DFT results

- Cu$_2$Co$_2$PtNi (P4/mmm, #123): r2SCAN meta-GGA cell volume per atom 11.9 Å3/atom
- LuNi$_4$Ge (F-43m, #216): r2SCAN meta-GGA cell volume per atom 13.1 Å3/atom